formula & space group & system & theory & V/N [Å³ per atom] \\
\hline
MgCN2 & R-3m & -0.5% uniaxial strain along [0001] & DFT-LDA & 10.4 \\
tetragonal Ti$_{2}$NiAl$_{8}$ & P4/mmm & - & MACE-MPA-0 (machine-learned potential) & 15.2 \\